formula & space group & case & functional & remark & result \\
\hline
TiSi2 & Cmcm & dissolved K, rich limits set by the pure elements or spontaneous vacancies, ignoring other compounds & RPBE on r2SCAN geometries & the same calculation in r2SCAN missed its lab check & equilibrium activation energy Q for diffusion via Si vacancies in the Ti-rich limit, measured from its lowest-energy site 0.34 eV; equilibrium Ea for Si-vacancy-assisted diffusion from the ground-state site, Si-rich 1.96 eV \\
RhSi & #62 & solute Ag atoms, chemical potentials bounded by the elemental phases or spontaneous vacancy formation, competing compounds not considered & DFT (r2SCAN) & this method missed its lab check & equilibrium activation energy Q for diffusion via Si vacancies in the Rh-rich limit, measured from its lowest-energy site 1.74 eV; equilibrium Ea for Si-vacancy-assisted diffusion from the ground-state site, Si-rich 6.25 eV \\
CoSi2 & #225 & solute Ga atoms, chemical potentials bounded by the elemental phases or spontaneous vacancy formation, competing compounds not considered & optB86b-vdW on r2SCAN geometries & the same calculation in r2SCAN missed its lab check; this route is in doubt & equilibrium activation energy Q for diffusion via Si vacancies in the Co-rich limit, measured from its lowest-energy site 3.01 eV; equilibrium Ea for Si-vacancy-assisted diffusion from the ground-state site, Si-rich 3.68 eV \\
TiSi & #62 & solute Ir atoms, chemical potentials bounded by the elemental phases or spontaneous vacancy formation, competing compounds not considered & RPBE on r2SCAN geometries & the same calculation in r2SCAN missed its lab check; this route is in doubt & equilibrium activation energy Q for diffusion via Si vacancies in the Ti-rich limit, measured from its lowest-energy site 3.45 eV; equilibrium Ea for Si-vacancy-assisted diffusion from the ground-state site, Si-rich 5.40 eV \\
RuSi & Pm-3m & dissolved Pt, rich limits set by the pure elements or spontaneous vacancies, ignoring other compounds & optB86b-vdW on r2SCAN geometries & the same calculation in r2SCAN missed its lab check; this route is in doubt & equilibrium activation energy Q for diffusion via Si vacancies in the Ru-rich limit, measured from its lowest-energy site 3.33 eV; equilibrium Ea for Si-vacancy-assisted diffusion from the ground-state site, Si-rich 5.13 eV \\
MoSi2 & #139 & solute K atoms, chemical potentials bounded by the elemental phases or spontaneous vacancy formation, competing compounds not considered & optB86b-vdW on r2SCAN geometries & the same calculation in r2SCAN missed its lab check; may not be converged with the cell's size; this route is in doubt & equilibrium activation energy Q for diffusion via Si vacancies in the Mo-rich limit, measured from its lowest-energy site 1.86 eV; equilibrium Ea for Si-vacancy-assisted diffusion from the ground-state site, Si-rich 2.55 eV \\
NiSi & #62 & solute Be atoms, chemical potentials bounded by the elemental phases or spontaneous vacancy formation, competing compounds not considered & PBEsol on r2SCAN geometries & the same calculation in r2SCAN missed its lab check & equilibrium activation energy Q for diffusion via Si vacancies in the Ni-rich limit, measured from its lowest-energy site 2.09 eV; equilibrium Ea for Si-vacancy-assisted diffusion from the ground-state site, Si-rich 3.27 eV \\